Computed values

formula	theory	remark	result
Pbam PbZrO3(001) on I41/a BaWO4(001)	r²SCAN+rVV10	-	work of separation 1.34 J/m²; shortest distance across 2.30 Å; interface dipole 0.54 eV
amorphous Dy0.6Al0.4O1.5 on InP	DFT-r2SCAN	a learned potential made the glass; this method failed its lab check	insulator density 6.412 g/cm³; insulator's optical permittivity 3.357
cubic InAs(110)/hexagonal Na3P(0001)	r²SCAN+rVV10	-	work of separation 0.76 J/m²; shortest distance across 2.53 Å; interface dipole 2.25 eV
hexagonal Cr2AlC(0001)/rhombohedral GeTe(11-20)	r²SCAN+rVV10	this method failed a lab check: work of separation	work of separation 2.90 J/m²
largely disordered Zn on amorphous Al2O3 with 4.5 O/nm² between them	DFT-r2SCAN	a learned potential made the glass; this method failed its lab check	effective work function 4.748 eV
GaN covered by a-Mg0.7Hf0.3O1.3	dielectric-dependent PBE0	a learned potential made the glass	calculated insulator gap 5.996 eV
interface of LaScO3 with KTaO3, pseudomorphic on LaAl0.5Lu0.5O3(001)	a dielectric-dependent hybrid + spin-orbit coupling	-	hole barrier from the first layer into the second 0.122 eV; calculated first layer's gap 6.201 eV; calculated second layer's gap 3.777 eV
WSi2 deposited on Si(100), with interfacial La	r²SCAN with HSE06 band edges	this method failed its lab check	electron barrier 0.34 eV; hole barrier 0.78 eV
tetragonal TiAl(101)/rhombohedral GeSb2Te4(0001)	r²SCAN+rVV10	this method failed a lab check: work of separation	work of separation 1.09 J/m²
cubic VN(100)/cubic LaMg2(100)	r²SCAN+rVV10	-	work of separation 1.67 J/m²; shortest distance across 2.07 Å; contact potential 0.20 eV
ZnS0.6875Te0.3125/GaAs on GaAs(110)	HSE06 + spin-orbit coupling	-	hole barrier from the first layer into the second -0.566 eV; calculated first layer's gap 1.954 eV; calculated second layer's gap 1.304 eV
AuCu3 on 6H-SiC(000-1)	r²SCAN with HSE06 band edges	this method failed its lab check	electron barrier 1.11 eV; hole barrier 1.80 eV
a-HfO2 covered by crystalline Ta3ZrC4, interfacial oxygen 2 nm⁻²	DFT-r2SCAN	a learned potential made the glass; this method failed its lab check	effective work function 4.641 eV
a-Al2O3 covered by crystalline HfVN2, interfacial oxygen 7 nm⁻²	DFT-r2SCAN	a learned potential made the glass; this method failed its lab check	effective work function 5.319 eV
cubic PbSe(110)/cubic SrO(100)	r²SCAN+rVV10	-	work of separation 0.56 J/m²; shortest distance across 2.34 Å; interface dipole 1.36 eV
cubic Co(110)/cubic HfO2(110) stack	r²SCAN+rVV10 with HSE06 band edges	this method failed a lab check: a barrier's change between two metals on one substrate	electron barrier 1.84 eV; hole barrier 3.59 eV